Relaxed structures from a DFT study of the ligand transfer F* + HBr → Br* + HF, which hands Br to a top Al atom (originally bonded to 6 F) on α-AlF3(01-12) at its sixfold site

They can include metastable forms and reference structures, such as a clean host or a free molecule. Learned potentials proposed many of the starting structures, and made any amorphous part.

A slab (Al48BrF144H), relaxed in r2SCAN+rVV10 with the first 56 atoms held:
194
Lattice="13.872 0 0 0.5614 13.8607 0 0 0 25" pbc="T T F"
F 6.68 0.451 6
F 13.616 0.451 6.001
F 3.353 3.916 6
F 10.285 3.914 6.001
F 6.958 7.379 6.001
F 13.898 7.383 6
F 3.633 10.847 6
F 10.57 10.849 6.001
F 1.965 0.369 7.363
F 8.901 0.369 7.363
F 3.991 1.794 7.396
F 10.927 1.794 7.397
F 5.574 3.834 7.363
F 12.509 3.834 7.362
F 0.663 5.26 7.395
F 7.6 5.259 7.396
F 2.246 7.3 7.363
F 9.181 7.299 7.362
F 4.272 8.725 7.396
F 11.207 8.725 7.395
F 5.854 10.765 7.363
F 12.791 10.765 7.363
F 0.944 12.19 7.396
F 7.88 12.19 7.396
Al 0.153 0.141 7.579
Al 7.089 0.141 7.579
Al 3.762 3.606 7.579
Al 10.697 3.606 7.58
Al 0.434 7.072 7.579
Al 7.37 7.071 7.579
Al 4.042 10.536 7.579
Al 10.978 10.537 7.579
Al 3.605 0.18 7.966
Al 10.541 0.18 7.967
Al 0.277 3.646 7.966
Al 7.214 3.645 7.967
Al 3.886 7.111 7.966
Al 10.822 7.111 7.965
Al 0.559 10.576 7.966
Al 7.494 10.576 7.966
F 6.93 1.913 8.076
F 13.866 1.913 8.076
F 2.002 3.298 8.083
F 8.938 3.297 8.086
F 3.603 5.378 8.076
F 10.539 5.378 8.075
F 5.611 6.763 8.085
F 12.546 6.763 8.082
F 7.211 8.843 8.075
F 14.147 8.843 8.077
F 2.283 10.227 8.084
F 9.219 10.228 8.083
F 3.883 12.308 8.076
F 10.819 12.308 8.077
F 5.891 13.693 8.084
F 12.827 13.693 8.084
F 4.139 3.341 9.425
F 11.075 3.344 9.426
F 0.809 6.799 9.423
F 7.749 6.806 9.424
F 4.424 10.263 9.42
F 11.356 10.265 9.42
F 8.03 13.734 9.42
F 1.077 13.75 9.454
F 3.299 0.604 9.615
F 10.242 0.611 9.614
F 6.902 4.071 9.616
F 13.843 4.057 9.621
F 3.572 7.534 9.616
F 10.511 7.536 9.615
F 7.184 10.998 9.616
F 14.108 11.003 9.608
F 5.463 0.599 10.87
F 12.402 0.598 10.932
F 0.671 2.012 10.928
F 7.604 2.018 10.882
F 2.13 4.062 10.883
F 9.065 4.068 10.883
F 4.274 5.481 10.885
F 11.211 5.485 10.881
F 5.738 7.529 10.877
F 12.674 7.53 10.887
F 0.944 8.938 10.856
F 7.886 8.947 10.883
F 2.411 10.981 10.873
F 9.35 10.995 10.882
F 4.57 12.403 10.87
F 11.494 12.409 10.868
Al 7.209 0.278 11.138
Al 3.879 3.738 11.143
Al 10.817 3.744 11.145
Al 0.553 7.203 11.141
Al 7.489 7.208 11.14
Al 4.167 10.671 11.133
Al 11.101 10.673 11.133
Al 0.283 0.272 11.21
Al 10.68 0.282 11.345
Al 4.025 7.209 11.35
Al 0.694 10.665 11.323
Al 3.752 0.274 11.351
Al 0.417 3.741 11.364
Al 7.352 3.746 11.352
Al 10.959 7.21 11.351
Al 7.635 10.677 11.351
F 3.499 2.038 11.617
F 10.423 2.047 11.612
F 5.598 3.423 11.611
F 12.532 3.427 11.618
F 7.101 5.511 11.614
F 14.037 5.512 11.616
F 2.27 6.89 11.615
F 9.206 6.889 11.614
F 3.778 8.973 11.614
F 10.709 8.975 11.613
F 5.882 10.347 11.614
F 12.815 10.342 11.605
F 7.382 12.437 11.614
F 14.321 12.413 11.62
F 2.573 13.79 11.608
F 9.485 13.813 11.592
F 6.908 0.738 12.877
F 3.576 4.209 12.879
F 10.514 4.22 12.881
F 7.18 7.676 12.877
F 14.126 7.684 12.887
F 3.851 11.138 12.868
F 10.82 11.14 12.876
F 0.034 0.696 12.955
F 1.063 10.31 13.041
F 0.809 3.504 13.083
F 7.737 3.476 13.071
F 4.416 6.944 13.071
F 11.35 6.935 13.071
F 8.039 10.406 13.069
F 11.588 13.849 13.055
F 4.737 13.851 13.059
F 1.209 12.456 14.233
F 2.166 0.616 14.363
F 9.055 0.643 14.398
F 4.281 2.147 14.398
F 11.184 2.141 14.363
F 5.726 4.109 14.424
F 12.659 4.098 14.437
F 0.94 5.622 14.442
F 7.868 5.613 14.407
F 2.401 7.589 14.411
F 9.333 7.563 14.425
F 4.567 9.08 14.408
F 11.479 9.073 14.375
F 6.025 11.042 14.389
F 8.173 12.54 14.42
Al 7.312 0.418 14.53
Al 3.984 3.88 14.528
Al 10.921 3.883 14.533
Al 7.59 7.347 14.525
Al 0.665 7.354 14.536
Al 4.29 10.816 14.508
Al 11.189 10.803 14.527
F 12.952 10.998 14.548
Al 0.433 0.357 14.686
Al 0.877 10.781 14.813
Al 3.887 0.402 14.9
Al 10.814 0.404 14.884
Al 0.555 3.846 14.928
Al 7.488 3.866 14.914
Al 4.168 7.331 14.91
Al 11.099 7.33 14.907
Al 7.776 10.796 14.909
F 12.568 0.047 14.994
F 5.69 0.083 15.095
F 0.25 2.069 15.12
F 7.185 2.065 15.129
F 2.364 3.558 15.109
F 9.288 3.575 15.088
F 3.854 5.536 15.126
F 10.801 5.537 15.14
F 5.964 7.026 15.104
F 12.907 7.059 15.102
F 7.462 8.996 15.123
F 2.649 10.473 15.07
F 9.572 10.472 15.106
F 4.145 12.444 15.137
F 11.049 12.452 15.113
F 0.558 9.021 15.189
F 0.729 11.403 16.449
F 1.302 13.65 16.412
F 3.62 0.821 16.484
F 0.27 4.287 16.505
F 7.202 4.29 16.494
F 3.863 7.768 16.484
F 10.828 7.79 16.481
F 7.47 11.207 16.488
H 1.043 12.638 16.548
Br 10.446 0.984 17.095
